First-principles data

With PBEsol, we obtain for magnesium metastannate (MgSnO3) in C2/m (on the lattice of CdSnO3) an average nearest-neighbor distance of 2.052 angstrom and a mean Mg-site bond distance (CN = 4) of 2.058 angstrom. With LDA, we obtain for TiNiIn in Amm2 (on the lattice of TiNiAl) an average nearest-neighbor distance of 2.372 angstrom and a mean In-site bond distance (CN = 12) of 2.687 angstrom. Calculations on BaSb2O6 in P-31m (on the lattice of SrSb2O6) with PBE yield an average nearest-neighbor distance of 2.076 angstrom and a mean Ba-site bond distance (CN = 6) of 2.622 angstrom. Calculations on CaAl2 in I4/mmm (on the lattice of CaMg2) with PBEsol yield an average nearest-neighbor distance of 3.118 angstrom and a mean Al-site bond distance (CN = 13) of 3.406 angstrom. With PBEsol, we obtain for AuNiS2 in R-3m (on the lattice of AuCrS2) an average nearest-neighbor distance of 2.328 angstrom and a mean Ni-site bond distance (CN = 6) of 2.317 angstrom. Calculations on WVS2Se2 in P3m1 (+2% biaxial strain in the (0001) plane, other dimensions held) with PBE+D3(BJ) yield an average nearest-neighbor distance of 2.436 angstrom, a shortest W–neighbor distance in the first coordination shell of 2.424 angstrom and a longest center-to-vertex distance in the W coordination polyhedron of 2.544 angstrom. Calculations on TiNbSi4 in F222 (+1.6% uniaxial strain along [100], other dimensions held) with PBEsol yield an average nearest-neighbor distance of 2.545 angstrom, a shortest Si–neighbor distance in the first coordination shell of 2.528 angstrom and a longest center-to-vertex distance in the Si coordination polyhedron of 3.243 angstrom. With PBE, we obtain for Mg2ZnO3 in P-6m2 (+2.4% uniaxial strain along [1-100], other dimensions held) an average nearest-neighbor distance of 2.052 angstrom, a shortest Mg–neighbor distance in the first coordination shell of 2.052 angstrom and a longest center-to-vertex distance in the Mg coordination polyhedron of 2.166 angstrom. With PBEsol, we obtain for MnCr2O4 in F-43m (on the lattice of MnAl2O4) an average nearest-neighbor distance of 1.945 angstrom and a mean Cr-site bond distance (CN = 6) of 1.952 angstrom. With PBEsol, we obtain for a 2D form of ordered SnS0.5Se1.5 an average nearest-neighbor distance of 2.647 angstrom, a thickness d from the bottommost to the topmost atom of 3.208 angstrom, an a-axis length of 3.766 angstrom, a lattice parameter b of 6.516 angstrom and a mean first-shell distance at the Sn site of 2.945 angstrom. With PBE, we obtain for tin(II) selenide (SnSe) in Fm-3m (on the lattice of BiSe) an average nearest-neighbor distance of 3.078 angstrom and a mean Sn-site bond distance (CN = 6) of 3.078 angstrom. With PBE+D3(BJ), we obtain for WMoS2Se2 in P-6m2 (-4.5% biaxial strain in the (0001) plane, other dimensions held) an average nearest-neighbor distance of 2.441 angstrom, a shortest S–neighbor distance in the first coordination shell of 2.390 angstrom and a longest center-to-vertex distance in the S coordination polyhedron of 2.390 angstrom. With PBEsol, we obtain for B2 NiAl in Pm-3m (+1.6% biaxial strain in the (110) plane, other dimensions held) an average nearest-neighbor distance of 2.493 angstrom, a shortest Al–neighbor distance in the first coordination shell of 2.493 angstrom and a longest center-to-vertex distance in the Al coordination polyhedron of 2.519 angstrom. Calculations on manganese sulphate (MnSO4) in Cmcm (+2.4% uniaxial strain along [010], other dimensions held) with PBE yield an average nearest-neighbor distance of 1.593 angstrom, a shortest S–neighbor distance in the first coordination shell of 1.475 angstrom and a longest center-to-vertex distance in the S coordination polyhedron of 1.514 angstrom. With rev-vdW-DF2, we obtain for ZnSnCd2O4 in I4mm (on the lattice of ZnSnGe2O4) an average nearest-neighbor distance of 2.060 angstrom and a mean Cd-site bond distance (CN = 4) of 2.224 angstrom. With PBE, we obtain for Y2Zr3Al3 in Amm2 (+2% biaxial strain in the (010) plane, other dimensions held) an average nearest-neighbor distance of 3.008 angstrom, a shortest Al–neighbor distance in the first coordination shell of 2.919 angstrom and a longest center-to-vertex distance in the Al coordination polyhedron of 3.456 angstrom. With r²SCAN, we obtain for BaSrNiWO6 in F-43m (+1.6% uniaxial strain along [001], other dimensions held) an average nearest-neighbor distance of 2.124 angstrom, a shortest Sr–neighbor distance in the first coordination shell of 2.826 angstrom and a longest center-to-vertex distance in the Sr coordination polyhedron of 2.848 angstrom. Calculations on TaMoN2 in P3m1 (+1% uniaxial strain along [0001], other dimensions held) with r²SCAN yield an average nearest-neighbor distance of 2.193 angstrom, a shortest Mo–neighbor distance in the first coordination shell of 2.148 angstrom and a longest center-to-vertex distance in the Mo coordination polyhedron of 2.253 angstrom. With PBE, we obtain for a 2D form of nickel dibromide (NiBr2) an average nearest-neighbor distance of 2.552 angstrom, a thickness d from the bottommost to the topmost atom of 2.813 angstrom, an a-axis length of 3.689 angstrom and a mean Br-site bond distance (CN = 3) of 2.552 angstrom. Calculations on 6H-SiC in P63mc (+4.5% biaxial strain in the (0001) plane, other dimensions held) with PBEsol yield an average nearest-neighbor distance of 1.909 angstrom, a shortest Si–neighbor distance in the first coordination shell of 1.906 angstrom and a longest center-to-vertex distance in the Si coordination polyhedron of 1.958 angstrom. With PBEsol, we obtain for AgCoAl in I4mm (+4.5% biaxial strain in the (001) plane, other dimensions held) an average nearest-neighbor distance of 2.550 angstrom, a shortest Co–neighbor distance in the first coordination shell of 2.430 angstrom and a longest center-to-vertex distance in the Co coordination polyhedron of 2.430 angstrom. With PBEsol, we obtain for ordered Na0.5Li0.5MoO2 in C2/m (+1.6% biaxial strain in the (100) plane, other dimensions held) an average nearest-neighbor distance of 2.107 angstrom, a shortest O–neighbor distance in the first coordination shell of 2.067 angstrom and a longest center-to-vertex distance in the O coordination polyhedron of 2.431 angstrom. Calculations on SiSI2 in C2/m (+3% uniaxial strain along [010], other dimensions held) with rVV10 yield an average nearest-neighbor distance of 2.444 angstrom, a shortest S–neighbor distance in the first coordination shell of 2.072 angstrom and a longest center-to-vertex distance in the S coordination polyhedron of 2.072 angstrom. With PBEsol, we obtain for In3AsSb2 in Imm2 (+2.25% biaxial strain in the (001) plane, other dimensions held) an average nearest-neighbor distance of 2.741 angstrom, a shortest In–neighbor distance in the first coordination shell of 2.678 angstrom and a longest center-to-vertex distance in the In coordination polyhedron of 2.869 angstrom. Calculations on NiIrCo in P3m1 (+4.5% shear strain between [0001] and [11-20]) with PBEsol (remark: doubtful) yield an average nearest-neighbor distance of 2.430 angstrom, a shortest Ni–neighbor distance in the first coordination shell of 2.383 angstrom and a longest center-to-vertex distance in the Ni coordination polyhedron of 2.641 angstrom. Calculations on ordered W0.5Mo0.5Te2 in P2_1/m (+4.5% shear strain between [100] and [010]) with PBE+D3(BJ) yield an average nearest-neighbor distance of 2.729 angstrom, a shortest W–neighbor distance in the first coordination shell of 2.713 angstrom and a longest center-to-vertex distance in the W coordination polyhedron of 2.921 angstrom. With rev-vdW-DF2, we obtain for PbZnSSe in P-6m2 (on the lattice of SnZnSSe) an average nearest-neighbor distance of 2.521 angstrom and a mean Pb-site bond distance (CN = 3) of 2.783 angstrom. With r²SCAN, we obtain for Ba3SrZr2O8 in Amm2 (+3% uniaxial strain along [001], other dimensions held) an average nearest-neighbor distance of 2.277 angstrom, a shortest Ba–neighbor distance in the first coordination shell of 2.650 angstrom and a longest center-to-vertex distance in the Ba coordination polyhedron of 2.958 angstrom. Calculations on Sn7Ge3Si2 in P3m1 (-2.4% uniaxial strain along [1-100], other dimensions held) with PBE yield an average nearest-neighbor distance of 2.612 angstrom, a shortest Ge–neighbor distance in the first coordination shell of 2.486 angstrom and a longest center-to-vertex distance in the Ge coordination polyhedron of 2.685 angstrom. Calculations on a sheet of Hf2Zr2Se3S5 (-1.5% biaxial strain in its plane) with PBE yield an average nearest-neighbor distance of 2.577 angstrom, a thickness d from the bottommost to the topmost atom of 3.304 angstrom, a shortest Hf–neighbor distance in the first coordination shell of 2.536 angstrom and a longest center-to-vertex distance in the Hf coordination polyhedron of 2.685 angstrom. Calculations on Cu4O3 in I4_1/amd (+3.6% biaxial strain in the (001) plane, other dimensions held) with LDA yield an average nearest-neighbor distance of 1.870 angstrom, a shortest O–neighbor distance in the first coordination shell of 1.834 angstrom and a longest center-to-vertex distance in the O coordination polyhedron of 2.007 angstrom. Calculations on InGaO3 in Cm (+1.6% uniaxial strain along [001], other dimensions held) with PBEsol yield an average nearest-neighbor distance of 1.963 angstrom, a shortest O–neighbor distance in the first coordination shell of 1.873 angstrom and a longest center-to-vertex distance in the O coordination polyhedron of 2.194 angstrom.